Crystal; System; Method; Remark; Result
Ru diffusion in bulk Rh; -; PBEsol; the same calculation in r2SCAN missed its lab check; E(substitutional Ru) − E(most stable Ru state there) 0.00 eV
Ru diffusion along the coincidence interface of Cu(111) with two sheets of graphene; 12:13 surface unit cell match, twist angle 16.1°, graphene strain -1.5% and -1.5%; RPBE+D4; "the same calculation in r2SCAN missed its lab check; an idealized interface"; "E(substitutional Ru) − E(most stable Ru state there) 0.00 eV; E(Ru_Cu + V_Cu pair) − E(most stable Ru state there) 1.08 eV"